Calculated properties

With GGA-PBEsol, we obtain for BaZrO3 perovskite with 2 Bi on Ba sites and 1 barium vacancy per 8 f.u. (lowest-energy config. found, stress = 0, SG P4mm, pseudocubic a ≤ b ≤ c) (remark: the same calculation in r2SCAN+rVV10 missed its lab check; the cell is polar, so this may be a frozen ferroelectric's response) a frequency of the a-polarised soft phonon of 100 cm-1, a polar soft-mode frequency ωSM along b of 100 cm-1, a soft TO mode frequency for E ∥ c of 224 cm-1, a relative contribution of the soft mode to the lattice dielectric constant along a of 0.12, a Δε_soft/ε_ion along b of 0.12 and a ratio of the soft-mode dielectric strength to the ionic permittivity along c of 0.28. With r2SCAN ΔSCF, we obtain for an O atom (neighbours Zn at 1.89 Å (which has 4 O), Zn at 1.96 Å (5 O), Zn at 2.09 Å (5 O), In at 2.12 Å (4 O); 2.89 Å from the defect) at interstitial H (charge -1; as H on metal; nearest metals In at 1.8 Å, Zn at 2.4 Å, Zn at 2.5 Å, In at 2.8 Å and Zn at 3.0 Å) in a-InGaZnO (In:Ga:Zn = 2:1:3) (remark: not checked against measurements; a learned potential made the glass; usually not the lowest form at this charge; without the cell's charged background, about 0.2 eV higher per unit of positive charge) an O 1s core-level binding energy shift relative to the O average in the defect-free film of 0.05 eV. Calculations on a top Zr atom (originally bonded to 6 F; already out on the surface, 6.4 Å from its lattice site) carrying 2 acac (the surface has 2 F fewer) on fluorinated (-111) surface of monoclinic ZrO2 with 18.0 F atoms per nm² (after surface restructuring, in a cell of 1.33 nm²) with r2SCAN+rVV10 (remark: the surface has many rebuilt forms, and lower ones may exist; the surface is metastable, as it has a lower form) yield a Bader charge of the Zr atom of 2.77 e, a total net charge on the ligands (Bader) of -1.05 e, an outward relaxation of the Zr atom of -0.25 Å, a minimum bond length of the Zr atom to the surface of 2.15 Å and a remaining surface coordination of the Zr atom, ligands excluded of 3. Calculations on SiH(CH3)3(ads) on CH3-precovered Ru(0001) with a CH3 areal density of 5.9 × 10^14 cm⁻² (A = 1.02 nm²) with rev-vdW-DF2 (remark: this method missed its lab check on clean surfaces; an adsorbed state may be short-lived) yield an E_ads (negative if bound) of -0.51 eV. Calculations on a C atom (in C11H20O2; bonded to 4 C; one of 2 alike) of reacted 2,2,6,6-tetramethyl-3,5-heptanedione (enol) (turned into C12H23O2 (with CH3 from the slab, on Si)) on amorphous SiO2 with 2.1 OSiMe3 and 2.1 OH per nm² (coverage 0.69 per nm²) with r2SCAN ΔSCF on r2SCAN+rVV10 geometries (remark: not checked against measurements; one small patch, and a learned potential made the glass; the surface is metastable, as it has a lower form; other products may be lower) yield a core-level C 1s binding-energy shift (relative to C bonded to 4 C in gaseous Hthd, a mean over 2 such atoms) of -1.32 eV, an initial-state part of the C 1s shift (relative to C bonded to 4 C in gaseous Hthd, a mean over 2 such atoms) of -0.60 eV and a final-state (screening) part of the C 1s shift (relative to C bonded to 4 C in gaseous Hthd, a mean over 2 such atoms) of -0.72 eV. With r2SCAN+rVV10, we obtain for a C atom (bonded to O and Co; one of 3 alike) of intact adsorbed Co(CO)3(NO) on amorphous HfO2 with 6.7 OH per nm² (coverage 0.84 per nm²) (remark: one small patch, and a learned potential made the glass) a bond distance R(C–O) of 1.14 Å, a bond distance R(C–Co) of 1.78 Å and a Δz above the uppermost heavy atom of the adsorbate-free surface of -0.8 Å. With harmonic transition-state theory on RPBE//rev-vdW-DF2, we obtain for loss of one H atom from adsorbed CH3CHCH to the surface, forming CH2CHCH* and H*, on Si-terminated Mo5Si3(110) (remark: a much lower path may exist) a decadic logarithm of the forward rate coefficient in s⁻¹ at 200 °C of -0.3, a decadic logarithm of the forward rate coefficient in s⁻¹ at 300 °C of 1.9, a decadic logarithm of the forward rate coefficient in s⁻¹ at 400 °C of 3.4 and a 300 °C reverse rate constant per site at unit coverages, log10(k/s⁻¹) of 2.8. Calculations on an ordered alloy with Sc on 1 of 16 Cu sites in copper (space group Fm-3m) (Cu15Sc, no net charge, symmetry Im-3m, stretched along [110], other stresses zero) with GGA-PBEsol (remark: not checked against measurements; earlier instabilities weren't tested) yield an ideal tensile strength σ_ideal at the first Cauchy stress maximum of 4.29 GPa, an ε_eng at peak tensile stress of 6.2 % and an ideal tensile strength change (σ_alloy − σ_host)/σ_host of -24.4 %. Calculations on Y-substituted polar orthorhombic HfO2 with Y on 12.5% of cation sites and 3.12% of the O sites vacant to compensate it ((111) film with εxx = εyy = -2% in the film plane, one quasirandom Hf28Y4O62 supercell, monodomain, index 1 for the long axis, index 3 for the polarization direction relative to fluorite) with DFT-LDA (remark: not checked against measurements) yield an elastic stiffness coefficient c11 (Voigt notation) of 407 GPa, an elastic stiffness coefficient c22 (Voigt notation) of 413 GPa, an elastic stiffness coefficient c33 (Voigt notation) of 411 GPa, an elastic stiffness coefficient c23 (Voigt notation) of 154 GPa, an elastic stiffness coefficient c13 (Voigt notation) of 155 GPa and an elastic stiffness coefficient c12 (Voigt notation) of 180 GPa. With DFT-LDA, we obtain for perovskite SrZrO3 with 1 Sr replaced by Cd in a supercell of 8 formula units (relaxed to zero stress, space group Pm, pseudocubic lattice a ≤ b ≤ c) (remark: the same calculation in r2SCAN+rVV10 missed its lab check; the cell is polar, so this may be a frozen ferroelectric's response) a frequency of the a-polarised soft phonon of 153 cm-1, a polar soft-mode frequency ωSM along b of 216 cm-1, a soft TO mode frequency for E ∥ c of 219 cm-1, a relative contribution of the soft mode to the lattice dielectric constant along a of 0.11, a Δε_soft/ε_ion along b of 0.28 and a ratio of the soft-mode dielectric strength to the ionic permittivity along c of 0.20. With HSE06-D3(BJ)//r2SCAN+rVV10 with a ωB97M-V cluster correction, we obtain for the etch step I2(g) → I (on the site's neighbour I) + I (on the site's neighbour Si), with the surface's Si-Si (the named bond) parted (the first reaction of I2 near the Si-Si chain bond of (*Si)(*SiH)SiI2; once the site has reacted with 1 HI) on hydrogen-terminated silicon (110) with one Si-H bond per top-layer atom (in-plane cell area of 1.25 nm²) (remark: r2SCAN+rVV10 missed its lab check on barriers; a barrierless path may exist; a lower path may exist; another bond may react more easily) an energy barrier from the adsorbed reactants to the transition state of 1.61 eV and a saddle-point energy relative to the separated-reactant asymptote of 1.11 eV. With r²SCAN, we obtain for Bi on Si's site in IrSi (space group Pnma) a Bader charge on Bi of 0.70 e, a Bi site moment, m(Bi) of 0 Bohr magnetons, a V_rel of 13.2 Å³, a shortest bismuth-iridium distance of 2.63 Å and a shortest bismuth-silicon distance of 2.88 Å. Calculations on N on O's site next to a vacancy of O in Cu2O (space group Pn-3m) (charge 0, Cs but nearly C2v symmetry, local vibrational mode: the highest of 3) with r²SCAN (remark: its lab check passed, but had no case like this; a nearby empty level may soften the modes too much) yield an isotopic shift in harmonic frequency on replacing the defect's ¹⁴N with ¹⁵N of -18.6 cm-1. Calculations on C_i defect near the interface of nitrided SiO2 on the (11-20) face of 4H-SiC (2.3 Å into the 4H-SiC from interface 2, bonded to 1 C + 1 N + 1 Si at charge +2, bonded to 4 Si at charge -1) with TASK (remark: one site in one model; the defect moves or rebonds away from this site; its depth differs with its charge; the same calculation in HSE06 missed its lab check) yield an effective correlation energy U for defect charge q = +1 of 1.87 eV and an effective correlation energy U for defect charge q = 0 of 1.86 eV. Calculations on the reaction RhCl(PF3)2* → RhCl(PF3)* + PF3* on Rh(111) precovered with 6.4 CH3 per nm² (1.57 nm² cell) with harmonic transition-state theory on r2SCAN+rVV10//rev-vdW-DF2 (remark: the same calculation in rev-vdW-DF2 missed its lab check on clean surfaces' barriers; the barrier may be too high, as the path starts above the reactants' lowest state; any barrier to entering the layer is left out; the slab's lower magnetic state isn't used; may be too fast, as any rise to the separated fragments isn't counted) yield a log10 of the reactive sticking probability at 300 °C, assuming no blocking by the layer of 0.0. With DD-r2SCAN, we obtain for boron substituting for silicon complexed with boron substituting for silicon in orthorhombic disilicon dinitride oxide (space group Cmc21) (lowest formation energy configuration for each q) (remark: the pair may not be bound; not checked against measurements) a (1-/2-) level relative to the valence band maximum of 3.54 eV, a pressure coefficient of the energy separation from the VBM up to the (-1/-2) level of 20 meV/GPa and a ∂(E_CBM − ε(-1/-2))/∂P of 44 meV/GPa.